DFT results

## YAu₂Si₂ [I4/mmm, #139], neutral Auᵢ center, 25-atom cell, from the pure elements
r²SCAN results
formation enthalpy: 2.38 eV